[DFT (PBEsol)] Co3MnHf2 (R-3m, #166), Co-site Ir (Ir_{Co}), 1 in 12: substitution energy = -0.8 eV
[vdW-DF2] BaCa2LaNi (P4/mmm), neutral Ca-on-La antisite, 30-atom cell: D(E) averaged from about 0.4 eV below to about 0.4 eV above EF = 1.018 states/eV per atom
[r2SCAN+D3(BJ)] GeS2 (Fdd2, #43), Ge-site Bi (Bi_{Ge}) (site 1 of 2), 1 in 12: net spin magnetic moment per cell = 1 μ_B, largest local magnetic moment (spin contribution) = 0.229 μ_B
[DFT (PBEsol)] TaMo (C2/m), (010) surface, 4.5 Å film: work function = 4.6 eV
[HSE06 hybrid DFT] Sr2OTe(110) slab (Cmcm, #63), 12.2 Å film: calculated VBM–CBM gap = 2.5 eV
[PET-OMAD-S+D3(BJ) (machine-learned potential)] WYN3 (Pmc21, #26) (remark: doubtful: it relaxed to a cell whose proportions differ from the given one's by over 8%): volume per atom = 12 A^3/atom
[r2SCAN meta-GGA] In4Au4Ag5Ni3 (P-43m, #215): ΔEf = 0.0 eV per atom
[r2SCAN meta-GGA] GaAgMg2SeS3 (Cm, #8): volume per atom = 23 A^3/atom
[DFT-LDA] PdSrGe3 (I4mm, #107), neutral Xe in an interstitial position (Xe_{i}), 25-atom cell: D(E) averaged from about 0.4 eV below to about 0.4 eV above EF = 0.318 states/eV per atom
[HSE06 hybrid DFT] SnZr2La(001) slab (Cmcm, #63), 6.6 Å film: D(E) averaged from about 0.2 eV below to about 0.2 eV above EF = 0.960 states/eV per atom
[DFT (PBEsol)] NbRuAl2 (P4/mmm), Cd substituting for Al, 25% Cd: D(E) averaged from about 0.4 eV below to about 0.4 eV above EF = 0.689 states/eV per atom
[r2SCAN meta-GGA] Bi4In8SeS3 (C222, #21): density ρ = 7.427 g/cc, avg. NN distance rNN = 2.815 Å, a = 8.530 Å, lattice parameter b = 11.82 Å, lattice parameter c = 8.557 Å, average bond length from Se to its 6 closest atoms = 2.977 Å
[r2SCAN meta-GGA] WSn3Cd3O12 (R3, #146), neutral missing O atom (v_{O}) (site 1 of 4), 38-atom cell, from the pure elements: ΔEf = 2.9 eV
[rev-vdW-DF2] PtNb4 (Fmmm, #69): D(E) averaged from about 0.4 eV below to about 0.4 eV above EF = 0.982 states/eV per atom
[r2SCAN meta-GGA] ScYMg(100) slab (P4/nmm, #129), 8.4 Å film: D(E) averaged from about 0.2 eV below to about 0.2 eV above EF = 1.275 states/eV per atom
[BLYP] In2Rh3Y3 (P63/mcm, #193): D(E) averaged from about 0.4 eV below to about 0.4 eV above EF = 0.660 states/eV per atom